First-principles data

| formula | system | method | remark | result |
|---|---|---|---|---|
| Zn on Hf's site near the interface of amorphous HfO2 on amorphous InGaZn4O7 | 1.9 Å into the amorphous HfO2 from interface 2, at a site bonded to 8 O | DFT-HSE06 | one site in one model; one charge is only metastable; involves a charge at which the stack's own anions bond to each other; not converged with the cell's size; a charge may be bound only by the small cell; this method missed its lab check | transition level above valence band of amorphous InGaZn4O7 (0/-1) 2.62 eV; transition level below conduction band of amorphous InGaZn4O7 (0/-1) -0.15 eV; transition level above valence band of amorphous HfO2 (0/-1) 2.59 eV; transition level below conduction band of amorphous HfO2 (0/-1) 2.97 eV |
| F_i point defect near the interface of a-Al2O3 on a-InGaZn4O7 | 7.0 Å into the amorphous InGaZn4O7 from interface 1, bonded to 1 In + 1 Zn at charge +1, bonded to 1 In + 1 Zn at charge -1 | HISS | one site in one model; involves a charge at which the stack's own anions bond to each other; the same calculation in HSE06 missed its lab check | transition level above valence band of amorphous InGaZn4O7 (+1/-1) 1.76 eV |